[r2SCAN, against HSE06's band edges] Ba₂AgInTe₄ (I4̄2m), Hᵢ defect: E_C − E_D = 0.53 eV, acceptor ionization energy ΔE_A from the valence band edge = 1.23 eV, depth ΔE of the deepest defect level from the closer of E_c and E_v = 0.53 eV
[r2SCAN, against HSE06's band edges] Li₂BaO₂ (Pnma), V_O defect: E_C − E_D = 0.87 eV, depth ΔE of the deepest defect level from the closer of E_c and E_v = 2.09 eV
[a hydrogen-like model (on r2SCAN+rVV10's band mass)] Cd4GeSe6 (Cc), interstitial H (remark: a hydrogen-like estimate): E_C − E_D = 0.02 eV, depth ΔE of the deepest defect level from the closer of E_c and E_v = 0.02 eV
[r2SCAN+rVV10, against HSE06's band edges] Ba3Se2F2 (R-3m), K on Ba's site: E_C − E_D = 3.42 eV, acceptor ionization energy ΔE_A from the valence band edge = 0.67 eV, depth ΔE of the deepest defect level from the closer of E_c and E_v = 0.67 eV
[r2SCAN, against HSE06's band edges] InAlO₃ (R3c), N_O defect: E_C − E_D = 2.95 eV, height of the impurity acceptor level above the valence-band edge = 2.38 eV, depth ΔE of the deepest defect level from the closer of E_c and E_v = 1.74 eV
[r2SCAN, against HSE06's band edges] half-Heusler LiMgSb (F-43m), interstitial H: E_C − E_D = 0.87 eV, acceptor ionization energy ΔE_A from the valence band edge = 0.80 eV, depth ΔE of the deepest defect level from the closer of E_c and E_v = 0.80 eV
[r2SCAN+rVV10, against HSE06's band edges] Ta₂NbCl₇ (I4/mmm), Hᵢ defect: E_C − E_D = 1.20 eV
[r2SCAN+rVV10, against HSE06's band edges] ZrPtGe (F4̄3m), Hᵢ defect: E_C − E_D = 0.67 eV, acceptor ionization energy ΔE_A from the valence band edge = 0.92 eV, depth ΔE of the deepest defect level from the closer of E_c and E_v = 0.67 eV
[r2SCAN+rVV10, against HSE06's band edges] YAgTe₂ (P3m1), V_Te defect: E_C − E_D = 1.43 eV, distance of the deepest defect level from a band edge = 0.29 eV
[r2SCAN+rVV10, against HSE06's band edges] SrSn₃S₄ (Cm), Hᵢ defect: E_C − E_D = 0.79 eV, acceptor level of interstitial hydrogen above the valence-band maximum = 0.92 eV, depth ΔE of the deepest defect level from the closer of E_c and E_v = 0.79 eV
[r2SCAN, against HSE06's band edges] Li₄MgTe₃ (Ibca), Hᵢ defect: E_C − E_D = 1.96 eV, acceptor ionization energy ΔE_A from the valence band edge = 1.37 eV, depth ΔE of the deepest defect level from the closer of E_c and E_v = 1.37 eV
[r2SCAN, against HSE06's band edges] Pb₃Ta₄O₁₃ (R3m), Tl_Pb defect: E_C − E_D = 3.10 eV, acceptor ionization energy ΔE_A from the valence band edge = 1.19 eV, depth ΔE of the deepest defect level from the closer of E_c and E_v = 1.19 eV
[r2SCAN+rVV10, against HSE06's band edges] Pb2PdBr6 (P21/c), interstitial H: E_C − E_D = 0.71 eV, acceptor level of interstitial hydrogen above the valence-band maximum = 1.69 eV, depth ΔE of the deepest defect level from the closer of E_c and E_v = 0.71 eV
[r2SCAN, against HSE06's band edges] pre-perovskite PbTiO₃ (I4/m), Tl_Pb defect: E_C − E_D = 2.37 eV, acceptor ionization energy ΔE_A from the valence band edge = 1.14 eV, depth ΔE of the deepest defect level from the closer of E_c and E_v = 1.14 eV
[r2SCAN, against HSE06's band edges] Rb₂Zn₃S₄ (Ibam), P_S defect: E_C − E_D = 2.64 eV
[r2SCAN, against HSE06's band edges] SrMg₂N₂ (P3̄m1), Hᵢ defect: E_C − E_D = 0.65 eV, acceptor level of interstitial hydrogen above the valence-band maximum = 2.26 eV, depth ΔE of the deepest defect level from the closer of E_c and E_v = 0.65 eV